Compound	Case	Functional	Remark	EB(W 4f7/2) (EF = 0, calibrated to one experimental line) [eV]	ΔEB(W 4f7/2) relative to the substrate line [eV]	W 4f7/2 initial-state shift vs. the substrate line [eV]	W 4f7/2 final-state shift vs. the substrate line [eV]
clean W(110) surface	surface W atom (bonded to 10 W, and to O and Si of the adsorbate; 0.1 Å above the adsorbate-free surface's top heavy atom) beside intact adsorbed Si(OEt)4, adsorbate coverage of 0.88 per nm²	r²SCAN ΔSCF on r²SCAN+rVV10 geometries	its lab check passed, but had no case like this; partly dissociated, with a bond stretched by over 18%; at best metastable, as a reacted form is lower	31.24	-0.15	-0.04	-0.11